DFT results

tetragonal La8Si5As (space group #82), neutral silicon vacancy (V_Si) (site 1 of 2), 28-atom cell by optB88-vdW => density of states within about 0.4 eV of the Fermi level 0.852 states/eV per atom
tetragonal Cs2NiCl5 (space group #107) by vdW-DF2 (remark: doubtful: it includes the strain energy of another functional's geometry) => formation energy -1.5 eV/atom
trigonal Sc3RhGa3Si2 (space group #157) by HSE12 => density of states within about 0.4 eV of the Fermi level 0.214 states/eV per atom
Ag2SnSe3 (space group Cmc21) by HSE06 hybrid DFT => formation energy -0.3 eV/atom
monoclinic Hf2TaSe3Te3 (space group #8), atomically thin sheet, 2 layers by HISS (remark: doubtful) => work function 4.8 eV
MoCo5 (space group P-62m), (10-10) surface, 11.3 Å film by DFT-LDA => work function 4.5 eV
trigonal Pt5SSe8Te (space group #156) by r²SCAN+rVV10 => density of states within about 0.4 eV of the Fermi level 0.244 states/eV per atom
tetragonal ScZrRuGa(110) slab (space group #99), 11.5 Å film by r2SCAN meta-GGA => density of states within about 0.2 eV of the Fermi level 0.618 states/eV per atom
tetragonal Nb4Mo(100) slab (space group #87), 10.9 Å film by r2SCAN meta-GGA => surface energy 2.7 J/m2
NdBr3 (space group Cmcm) by mTASK => magnetic moment 0.8 μB/atom
triclinic C3NH5Br (space group #2), atomically thin sheet, 2 layers by r²SCAN+D3(BJ) (remark: doubtful) => hole mass (harmonic mean over directions) 6.753 m_e
tetragonal ScZrTaO6 (space group #102) by r²SCAN+D3(BJ) => formation energy -3.6 eV/atom